DFT results

At the r²SCAN level, the (112) surface of CoCu2Ga7 (P4/mnc) (no spin) shows a surface energy σ of 0.84 J m-2.